[HSE06 hybrid DFT] C on B's site beside an adatom of H in free-standing monolayer h-BN (remark: such sites, shapes and spins missed their lab check): shortest H–B bond length, charge state -1 = 1.24 Å, atomic charge of H by Bader partitioning, total charge -1 = -0.66 e